Simulation summary

Calculations on the (112̄0) face of wurtzite magnesium telluride (film thickness 13.7 Å) with r2SCAN+rVV10 (remark: doubtful: it includes the strain energy of another functional's geometry) yield a surface energy of 0.44 J/m2. With PET-OMAD-S (machine-learned potential), we obtain for the (1 0 0) face of tetragonal BiCuOTe in P4/nmm (film thickness 8.0 Å) a surface energy of 0.40 J/m2. With AM05, we obtain for the (010) surface of NbMo in Cmmm (13.8 Å film) (remark: doubtful: it includes the strain energy of another functional's geometry) a surface energy of 2.82 J/m2. With DFT-PBE, we obtain for the (1 0 0) face of tetragonal ordered SrZr₀.₅Ti₀.₅O₃ in I4/m (film thickness 11.2 Å) (remark: doubtful: it includes the strain energy of another functional's geometry) a surface energy of 0.96 J/m2. Calculations on the (001) surface of alpha-cristobalite GeO2 in P41212 (7.2 Å film) with vdW-DF (remark: doubtful: it includes the strain energy of another functional's geometry) yield a surface energy of 1.36 J/m2. With PBE+D3(BJ), we obtain for the (11-20) surface of ZnPbNP in P3m1 (7.5 Å film) (remark: doubtful: it includes the strain energy of another functional's geometry) a surface energy of 0.86 J/m2. With DFT-PBEsol, we obtain for the (1 1 0) face of c-boron nitride (film thickness 9.0 Å) (remark: doubtful: it includes the strain energy of another functional's geometry) a surface energy of 3.13 J/m2. Calculations on the (110) surface of zinc-blende BP in F-43m (6.4 Å film) with DFT-PBEsol yield a surface energy of 2.19 J/m2.